crystal, symmetry, system, method, result
ordered Mg0.8Zn0.2Se, "Cmc21, no. 36", temperature: 300, DFT-r2SCAN, "largest eigenvalue of κ_lat (r2SCAN, phonon BTE, T = 300 K) 13.99 W m⁻¹ K⁻¹; Tr(κ_L)/3 of the isotopically pure material at room temperature (BTE, r2SCAN functional) 12.71 W m⁻¹ K⁻¹; 4ph share of heat-carrying phonon scattering at room temperature in r2SCAN 14.3 %; mean free path above which phonons carry half of the heat at room temperature (Boltzmann transport, r²SCAN) 123.5 nm; r2SCAN phonon thermal conductivity in the a direction at room temperature from Boltzmann transport theory 10.34 W m⁻¹ K⁻¹; lattice thermal cond. κ_latt ∥ b (T = 300 K, r2SCAN, Boltzmann eq.) 11.85 W m⁻¹ K⁻¹"
antiperovskite BiNSr3, -, -, DFT-r2SCAN, "largest eigenvalue of κ_lat (r2SCAN, phonon BTE, T = 300 K) 2.87 W m⁻¹ K⁻¹; r2SCAN lattice thermal conductivity for 50 nm grains normalized to the bulk value at room temperature 77 %"
Ag2InAlO4, P-3m1, -, DFT-r2SCAN, "largest eigenvalue of κ_lat (r2SCAN, phonon BTE, T = 300 K) 18.13 W m⁻¹ K⁻¹"
In2Mg2S5, "P-3m1, no. 164", -, r2SCAN+rVV10, "largest eigenvalue of κ_lat (r2SCAN, phonon BTE, T = 300 K) 7.93 W m⁻¹ K⁻¹"